First-principles data

Na2 O6 Ti1 V2 (C2/m, monoclinic)
functional: r2SCAN+U
formation energy per atom: -2.61 eV per atom

Ti2Ta2VB6 (Cmmm)
functional: r2SCAN
small-sphere absorption in water over the 400–700 nm range: 14 μm²/μm³
small-sphere absorption in water over the 700–1350 nm range: 5.1 μm²/μm³

Y6CoSe5 (C2/m)
functional: r2SCAN
K0: 67 GPa

Ag1 Ba1 Cu1 S2 (Cmme, orthorhombic)
functional: r2SCAN
absolute value of the nuclear quadrupole coupling constant of sulfur: 6.27 MHz
highest S NQR frequency: 3.25 MHz